Simulation summary

zinc(0001) deposited on N-terminated ε-Fe2N-structured ditantalum nitride (11−21) / r2SCAN+rVV10 / work of separation W_sep: 1.42 J m-2 / equilibrium contact angle: 0 degrees / film–substrate separation: 1.53 angstrom
Hf5Ge3(10-10) (P63/mcm)/tin monoxide (001) (P4/nmm) / r2SCAN+rVV10 with HSE06 band edges (remark: this method failed a lab check: a barrier's change between two metals on one substrate) / E_c − E_F at the interface: -0.161 eV / E_F − E_v at the interface: 0.403 eV
film of cesium sulfide (001) (Pnma) on Sr3Ti2O7(001) (I4/mmm) / r2SCAN+rVV10 with HSE06 band edges / valence band offset ΔE_v (positive if lower in Sr3Ti2O7): 0.996 eV / conduction band offset ΔE_c (positive if lower in Sr3Ti2O7): 0.761 eV
interface of In0.4375Ga0.5625As0.0625P0.9375 with GaAs1−xSbx (x = 0.3125), (001) orientation, at the in-plane lattice constant of GaAs / HSE06 + spin-orbit coupling / conduction band offset ΔE_c (positive if lower in In0.4375Ga0.5625As0.0625P0.9375): -0.0911 eV / valence band offset ΔE_v (positive if lower in GaAs0.6875Sb0.3125): -0.882 eV / calculated energy gap of In0.4375Ga0.5625As0.0625P0.9375: 1.88 eV / calculated energy gap of GaAs0.6875Sb0.3125: 0.909 eV
tungsten diselenide/MgPSe3 van der Waals heterostructure / r2SCAN+rVV10 / interlayer binding energy per unit area: 14.5 meV/Å² / interfacial distance: 3.62 angstrom / interfacial dipole: 0.0436 eV
bismuth oxybromide/zirconium disulfide van der Waals heterostructure / r2SCAN+rVV10 / interlayer binding energy per unit area: 12.1 meV/Å² / interfacial distance: 3.36 angstrom / interfacial dipole: -0.0750 eV
Sc5Si3(10-10) (P63/mcm)/chromium aluminum carbide (0001) (P63/mmc) / r2SCAN+rVV10 / work of separation W_sep: 4.24 J m-2 / shortest interfacial contact distance: 2.29 angstrom / contact potential difference (CPD): -0.0917 eV
film of lead selenide (110) (Fm-3m) on iron diphosphide (010) (Pnnm), coincidence cell 2 / r2SCAN+rVV10 with HSE06 band edges / valence band offset ΔE_v (positive if lower in FeP2): 0.738 eV / conduction band offset ΔE_c (positive if lower in FeP2): -0.565 eV